Compound & Space group & System & Functional & Result \\
\hline
monoclinic CsOH·3H$_2$O & P2$_1$/c, No. 14 & - & r2SCAN meta-GGA & r2SCAN electronic dielectric constant 2.32 \\
Cu2Mg3GeO6 & C2/m & - & r2SCAN meta-GGA & formation enthalpy -2.1 eV/atom \\
ThGeTe & I4/mmm & (001) surface & r2SCAN meta-GGA & specific surface energy 0.2 J m⁻² \\
Pb2InTe2I & Cmcm & - & r2SCAN+rVV10 & atomic volume 35 Å³/atom \\
Li2MgGe & F-43m & - & r2SCAN meta-GGA & ρ 2.81 g cm⁻³; formation energy ΔE$_{cp}$ relative to the most competing phases 21 meV atom⁻¹; crystal binding energy relative to isolated atoms 2.56 eV/atom \\
rhombohedral Ti$_5$Te$_8$ & R3, No. 146 & - & DFT (PBEsol) & shear modulus 32 GPa; Young's modulus 79 GPa \\
rhombohedral Sc$_2$MnAl$_3$ & R-3m, No. 166 & (20-25) facet & r2SCAN meta-GGA & electron work function 3.7 eV \\
orthorhombic Cs$_3$ReO$_5$ & Cmcm, No. 63 & - & r2SCAN meta-GGA & magnetic moment per atom 0.0 μB per atom \\